Calculated properties

cesium magnesium tribromide in P6_3/mmc, hexagonal, on the lattice of CsCdBr3
functional: LAK
calculated smallest direct gap: 4.782 eV

Sr2InPO6 in P4/mmm, tetragonal
functional: MACE-MPA-0 (machine-learned potential)
volume: 13 Å³/atom

ScBi2FeO6 in R3, rhombohedral
functional: PET-OMat-S (machine-learned potential)
shear modulus (Hill average): 48.29 GPa
Young's modulus (Hill average): 125.3 GPa
elastic constant C11: 206.1 GPa
elastic constant C12: 105.3 GPa
elastic constant C13: 50.49 GPa
elastic constant C33: 141.5 GPa

GeSn4C in Imm2
functional: PBEsol
volume: 26 Å³/atom